r²SCAN gives CoMo5Ta2 (space group Pmmm) a magnetic moment per atom of 0.21 Bohr magnetons per atom.
GGA-PBEsol predicts that Sn2RhNiLa (space group P4/nmm) ((001) biaxial strain, ε∥ = -4.5%, ε⊥ = 0) has a calculated band-gap energy of 0.00 eV.
r²SCAN gives Al4In2As3P3 (space group P3m1) (-1.5% biaxial strain parallel to (0001)) a cell volume per atom of 22.8 Å³/atom.
GGA-PBEsol gives TaGaCa2O6 (space group I4/m) a static dielectric constant κ of 36.9. Experimentally, TaGaCa2O6 (complex perovskite) has a static permittivity of 25 (at microwave frequency).